Simulation summary

CaLaPdSn$_{2}$ (C2/m, monoclinic)
functional: r2SCAN
Drude plasma energy ħΩ_p: 2.66 eV
Fermi velocity v$_{F}$ (rms): 4.08 ×10⁵ m/s
electrical resistivity times electron MFP: 30.3 ×10⁻¹⁶ Ω m²
lowest plasma frequency ω$_{p}$: 2.26 eV
plasma frequency along the direction where it is highest: 3.18 eV
ρλ along the most favorable axis: 22.9 ×10⁻¹⁶ Ω m²